DFT results

Compound & Symmetry & Functional & Reciprocal of the direction-averaged inverse hole effective mass [m0] \\
\hline
rubidium gold hydride (Rb2AuH) & No. 166 & MS1 & 0.903 \\